DFT results

When an antipolar o-ZrO2 (100) film (Pbca, freestanding, 6 cation layers thick) (indexed on a 10.1 × 5.3 × 5.1 Å cell, in-plane lattice relaxed, with areas as cut, bare) is calculated with r2SCAN+rVV10 (remark: this method missed its lab check), the cation interlayer relaxation Δd_1,2 vs. bulk (counted from the surface inward, top and bottom averaged) is -2.5 %, the cation interlayer relaxation Δd_2,3 vs. bulk (counted from the surface inward, top and bottom averaged) is 0.1 % and the cation interlayer relaxation Δd_3,4 vs. bulk (counted from the surface inward, top and bottom averaged) is -0.4 %. We ran r2SCAN+rVV10 on a free-standing (112) film of 8 cation layers cut from tetragonal (P42/nmc) Hf0.5Zr0.5O2 (indexed on a 3.6 × 3.6 × 5.2 Å cell, Hf and Zr in alternate planes, bare) (remark: this method missed its lab check; the film left that phase as it relaxed, and what it became depends on the search) and found that its cation interlayer relaxation Δd_1,2 vs. bulk (counted from the surface inward, top and bottom averaged) is -28.1 %, its cation interlayer relaxation Δd_2,3 vs. bulk (counted from the surface inward, top and bottom averaged) is 22.9 %, its cation interlayer relaxation Δd_3,4 vs. bulk (counted from the surface inward, top and bottom averaged) is -17.8 % and its cation interlayer relaxation Δd_4,5 vs. bulk (counted from the surface inward, top and bottom averaged) is 17.6 %. When a Pca2_1 HfO2 (110) slab in vacuum (8 cation layers) (polar axis c, with 1 H2O taken up on each face per 36 Å² cell) is calculated with r2SCAN+rVV10 (remark: not checked against measurements), the cation interlayer relaxation Δd_1,2 vs. bulk (counted from the surface inward, top and bottom averaged) is -7.9 %, the cation interlayer relaxation Δd_2,3 vs. bulk (counted from the surface inward, top and bottom averaged) is 3.5 %, the cation interlayer relaxation Δd_3,4 vs. bulk (counted from the surface inward, top and bottom averaged) is -2.0 % and the cation interlayer relaxation Δd_4,5 vs. bulk (counted from the surface inward, top and bottom averaged) is 1.1 %. When an isolated TiO2(101) slab of 4 cation layers cleaved from bulk anatase (I41/amd) (2×1 cell, with 4 H2O taken up on each face per 39 Å² cell) is calculated with r2SCAN+rVV10 (remark: not checked against measurements), the cation interlayer relaxation Δd_1,2 vs. bulk (counted from the surface inward, top and bottom averaged) is 0.2 % and the cation interlayer relaxation Δd_2,3 vs. bulk (counted from the surface inward, top and bottom averaged) is -0.2 %. We ran r2SCAN+rVV10 on the 10-cation-layer free-standing (11-20) slab of hexagonal wurtzite AlN (P63mc) (at +2% biaxial strain, bare) (remark: this method missed its lab check) and found that its cation interlayer relaxation Δd_1,2 vs. bulk (counted from the surface inward, top and bottom averaged) is -16.8 %, its cation interlayer relaxation Δd_2,3 vs. bulk (counted from the surface inward, top and bottom averaged) is 4.4 %, its cation interlayer relaxation Δd_3,4 vs. bulk (counted from the surface inward, top and bottom averaged) is -1.1 %, its cation interlayer relaxation Δd_4,5 vs. bulk (counted from the surface inward, top and bottom averaged) is 0.4 % and its cation interlayer relaxation Δd_5,6 vs. bulk (counted from the surface inward, top and bottom averaged) is -0.2 %.